Simulation summary

| compound | case | functional | remark | O 1s BE shift (initial state only) vs. mean O BE of the defect-free film [eV] | initial-state O 1s core-level binding energy shift relative to the same atom in the defect-free structure [eV] |
|---|---|---|---|---|---|
| amorphous In-Ga-Zn-O (In:Ga:Zn = 1:4:1) | O atom (bonded to 1 Ga and 2 Zn; 2.44 Å from the defect) at an O vacancy holding one H (charge -1; as H on metal; the missing O was bonded to 3 Ga and 1 Zn; nearest metals Ga at 1.5 Å, Ga at 1.8 Å, Zn at 2.2 Å, Ga at 2.4 Å and Zn at 3.4 Å) | DFT-r2SCAN | not checked against measurements; a learned potential made the glass; it may ionize in a larger cell; metals trap two of the electrons, and in HSE06 such forms are almost never as stable as charge +1; without the cell's charged background, about 0.2 eV higher per unit of positive charge; with the core hole its sign may differ | -1.17 | -0.33 |
| a-Ga-Zn-O (cation ratio Ga:Zn = 5:1) | O atom (bonded to 2 Ga and 1 Zn; 3.57 Å from the defect) at interstitial H (charge -1; as a hydroxyl; nearest metals Ga at 2.3 Å, Zn at 2.4 Å, Ga at 2.6 Å, Ga at 3.1 Å and Zn at 3.2 Å) | DFT-r2SCAN | not checked against measurements; a learned potential made the glass; metals trap two of the electrons; without the cell's charged background, about 0.2 eV higher per unit of positive charge; with the core hole its sign may differ | -0.28 | -0.01 |
| amorphous In-Ga oxide (In:Ga = 2:1) | O atom (bonded to 4 In; to 4 In and 1 Ga without the defect; 2.70 Å from the defect) at an O vacancy holding one H (charge +1; as H on metal; the missing O was bonded to 1 In and 2 Ga; nearest metals Ga at 1.9 Å, Ga at 2.5 Å, In at 2.6 Å, In at 2.9 Å and Ga at 3.6 Å) | DFT-r2SCAN | not checked against measurements; a learned potential made the glass; without the cell's charged background, about 0.2 eV higher per unit of positive charge; with the core hole its sign may differ | -0.55 | -0.12 |
| amorphous In-Ga-Zn-O (In:Ga:Zn = 4:1:1) | O atom (bonded to 1 In and 2 Zn; 3.82 Å from the defect) at interstitial H (charge +1; as a hydroxyl; nearest metals In at 2.5 Å, In at 2.5 Å, In at 2.8 Å, In at 3.0 Å and In at 3.3 Å) | DFT-r2SCAN | not checked against measurements; a learned potential made the glass; without the cell's charged background, about 0.2 eV higher per unit of positive charge; with the core hole its sign may differ | -0.64 | 0.10 |
| amorphous In-Ga-Zn-O (In:Ga:Zn = 2:1:2) | O atom (bonded to 3 In and 1 Zn; 2.47 Å from the defect) at interstitial H (charge -1; as a hydroxyl; nearest metals In at 2.6 Å, In at 2.6 Å, Zn at 2.8 Å, In at 2.9 Å and Zn at 3.1 Å) | DFT-r2SCAN | not checked against measurements; a learned potential made the glass; it may ionize in a larger cell; metals trap two of the electrons, and in HSE06 such forms are almost never as stable as charge +1; without the cell's charged background, about 0.2 eV higher per unit of positive charge; with the core hole its sign may differ | -0.48 | 0.06 |
| a-In-Zn-O (cation ratio In:Zn = 1:2) | O atom (bonded to 4 In; 2.53 Å from the defect) at an O vacancy holding two H (charge 0; as two H on metals; the missing O was bonded to 1 In and 3 Zn; nearest metals Zn at 1.8 Å, In at 1.8 Å, Zn at 2.2 Å, Zn at 2.7 Å and In at 3.2 Å) | DFT-r2SCAN | not checked against measurements; a learned potential made the glass; with the core hole its sign may differ | -0.13 | -0.35 |
| amorphous Ga-Zn oxide (Ga:Zn = 2:1) | O atom (bonded to 2 Ga and 1 Zn; 3.00 Å from the defect) at an O vacancy holding one H (charge +1; as H on metal; the missing O was bonded to 2 Ga and 2 Zn; nearest metals Ga at 1.7 Å, Ga at 2.2 Å, Zn at 2.5 Å, Zn at 2.5 Å and Zn at 2.9 Å) | DFT-r2SCAN | not checked against measurements; a learned potential made the glass; without the cell's charged background, about 0.2 eV higher per unit of positive charge; with the core hole its sign may differ | 0.25 | 0.05 |
| Ga2O3 with an amorphous structure | O atom (bonded to 3 Ga; 3.89 Å from the defect) at interstitial H (charge -1; as a hydroxyl; nearest metals Ga at 2.3 Å, Ga at 2.3 Å, Ga at 2.4 Å, Ga at 2.5 Å and Ga at 2.9 Å) | DFT-r2SCAN | not checked against measurements; a learned potential made the glass; metals trap two of the electrons; includes a lasting rearrangement of the glass; without the cell's charged background, about 0.2 eV higher per unit of positive charge; with the core hole its sign may differ | 0.56 | 0.07 |
| amorphous In-Ga oxide (In:Ga = 1:1) | O atom (bonded to 1 In and 2 Ga; 3.53 Å from the defect) at interstitial H (charge -1; as a hydroxyl; nearest metals Ga at 2.3 Å, Ga at 2.5 Å, In at 2.5 Å, In at 3.2 Å and In at 3.2 Å) | DFT-r2SCAN | not checked against measurements; a learned potential made the glass; metals trap two of the electrons, and in HSE06 such forms are almost never as stable as charge +1; includes a lasting rearrangement of the glass; without the cell's charged background, about 0.2 eV higher per unit of positive charge; with the core hole its sign may differ | 0.06 | 0.05 |
| amorphous Ga-Zn oxide (Ga:Zn = 1:1) | O atom (bonded to 2 Ga and 1 Zn; 3.20 Å from the defect) at interstitial H (charge -1; as a hydroxyl; nearest metals Zn at 2.3 Å, Zn at 2.4 Å, Ga at 2.6 Å, Zn at 2.9 Å and Ga at 2.9 Å) | DFT-r2SCAN | not checked against measurements; a learned potential made the glass; metals trap two of the electrons; includes a lasting rearrangement of the glass; without the cell's charged background, about 0.2 eV higher per unit of positive charge; with the core hole its sign may differ | 0.40 | 0.25 |
| a-In-Ga-O (cation ratio In:Ga = 3:1) | O atom (bonded to 3 In and 1 Ga; 3.17 Å from the defect) at an O vacancy (charge +2; the missing O was bonded to 3 In; nearest metals In at 2.5 Å, In at 2.6 Å, In at 2.9 Å, Ga at 3.1 Å and In at 3.2 Å) | DFT-r2SCAN | not checked against measurements; a learned potential made the glass; includes a lasting rearrangement of the glass; without the cell's charged background, about 0.2 eV higher per unit of positive charge; with the core hole its sign may differ | 0.00 | -0.03 |
| amorphous In-Ga-Zn oxide (In:Ga:Zn = 5:1:6) | O atom (bonded to 4 Zn; 2.90 Å from the defect) at an O vacancy with one H 3.7 Å away (charge -1; as H on metal; the missing O was bonded to 2 In and 2 Zn; the metals nearest to the vacant site are Zn at 1.8 Å, In at 2.0 Å, Zn at 2.3 Å, In at 2.7 Å and In at 3.4 Å) | DFT-r2SCAN | not checked against measurements; a learned potential made the glass; it may ionize in a larger cell; metals trap two of the electrons, and in HSE06 such forms are almost never as stable as charge +1; without the cell's charged background, about 0.2 eV higher per unit of positive charge; with the core hole its sign may differ | 0.03 | -0.06 |